## BaNi2Al9 in P6/mmm
r²SCAN results
lattice constant a: 7.911 Å
lattice constant c: 3.953 Å
experiment: a = 7.93, c = 3.96 Å (single crystal, X-ray diffraction)

## the reaction AlH2(CH2CHCH2)* → AlH2* + CH2CHCH2* on Al/Co-terminated CoAl(110)
harmonic transition-state theory on rev-vdW-DF2 results
remark: this method missed its lab check on barriers
log10 of the forward rate constant in s⁻¹ (200 °C): 5.4
log10 of the forward rate constant in s⁻¹ (300 °C): 6.3
log10 of the forward rate constant in s⁻¹ (400 °C): 6.9
log10 of the backward rate constant in s⁻¹ (300 °C, per site at unit coverages): 5.5
log10 of the reaction probability per collision from the gas (300 °C): 0.0

## electron-attachment-induced SiCl3 loss from gas-phase Al(SiCl3)Cl2 giving AlCl2⁻
r²SCAN-D4//ωB97X-D3(BJ) results
remark: not checked against measurements
thermochemical threshold energy at 0 K: 0.64 eV

## VSi2 in P6222, V vacancy
PBEsol + dilute-defect thermodynamics with r²SCAN vibrations results
remark: the same calculation in r2SCAN missed its lab check on diffusion in compounds
log10 of the equilibrium concentration per lattice site at 400 °C (stoichiometric crystal): -14.7
log10 of the equilibrium concentration per lattice site at 400 °C (0.2 at.% excess Si): -2.6
log10 of the equilibrium concentration per lattice site at 400 °C (0.2 at.% excess V): -22.8

## sinoite (disilicon dinitride oxide), oxygen divacancy, in its lowest form at each charge
HSE06 results
remark: the supercell may bias an open shell's anisotropy; not checked against measurements
slope of the formation energy with tensile biaxial strain in the (001) plane (charge -1, Fermi level at the valence band top): 410 meV/%
slope of the formation energy with tensile strain under uniaxial stress along [100] (charge -1, Fermi level at the valence band top): 299 meV/%

## non-crystalline Si3N4 with 4.3 surface NH2 and 4.3 surface NH per square nanometer, reaction Ru(tmm)(CO)3 → Ru(tmm)(CO)2* + CO (Ru(tmm)(CO)3 = tricarbonyl(trimethylenemethane)ruthenium) at a full inhibitor layer of CF3COOH (bound by CF3COOH + NH2* → C2O2F3* + NH3; 3.4 per nm²), 1.16 nm² cell, gas at 10 Pa
transition-state theory on HSE06-D3(BJ)//r²SCAN+rVV10 results
remark: not checked against measurements; its edge-sharing tetrahedra may be unusually reactive; one patch of a glass that a learned potential made; the slab has a lower form; with estimated vibrations
log10 of the net rate per site in s⁻¹, ignoring competing reactions (150 °C): -24.5
log10 of the net rate per site in s⁻¹, ignoring competing reactions (250 °C): -19.9
log10 of the net rate per site in s⁻¹, ignoring competing reactions (350 °C): -16.7

## gallium(III) phosphide, W incorporated on the Ga sublattice
r²SCAN with HSE06 band edges results
highest stable charge: 1 e
lowest stable charge: -1 e

## *CH2CNHCH → *CH2CNHC + *H over Rh(111)
RPBE//rev-vdW-DF2 results
remark: not checked against measurements
reaction energy (each species adsorbed separately): 0.32 eV

## MgO in Fm-3m, vacancy of Mg, in its lowest form at each charge
HSEsol results
remark: not checked against measurements
isotropic principal value of the elastic dipole (positive if it expands the crystal) (charge -2, Fermi level at the valence band top): 4.7 eV

## wurtzite AlN with Gd on 8.33% of the cation sites, (0001) film at 0% biaxial strain, one quasi-random Al44Gd4N48 cell, uniform polarization reversal through the layered hexagonal structure
r²SCAN+rVV10 results
remark: this method missed its lab check; real films switch at far lower fields
intrinsic coercive field from the path's steepest slope (forward): 35.3 MV/cm
intrinsic coercive field from the path's steepest slope (backward): 35.2 MV/cm

## a-In–Ga–Zn–O with cation ratio In:Ga:Zn = 1:1:2, O atom (neighbours Ga at 1.79 Å (which has 4 O), Zn at 1.86 Å (4 O), Zn at 1.95 Å (3 O); 2.41 Å from the defect) at an O vacancy holding two H (charge 0; as two H on metals; the missing O was bonded to 1 In, 1 Ga and 2 Zn; nearest metals In at 1.9 Å, Zn at 2.4 Å, Zn at 2.4 Å, Ga at 2.7 Å and Zn at 3.4 Å)
r²SCAN results
remark: not checked against measurements; a learned potential made the glass; includes a lasting rearrangement of the glass; with the core hole its sign may differ
initial-state O 1s binding-energy shift (relative to its element's mean in the defect-free film): 0.14 eV
initial-state O 1s binding-energy shift (relative to the same atom without the defect): -0.66 eV

## free-standing (111) slab of nonpolar orthorhombic (Pbcn) HfO2 with 5 cation layers, indexed on a 4.9 × 5.7 × 5.2 Å cell, with 2 × (O replaced by 2 F) on each face per 48 Å² cell
r²SCAN+rVV10 results
remark: not checked against measurements
effective coordination number in cation layer 1 (counted from the surface, mean of both faces): 5.4
effective coordination number in cation layer 2 (counted from the surface, mean of both faces): 5.8
effective coordination number in cation layer 3 (counted from the surface, mean of both faces): 5.9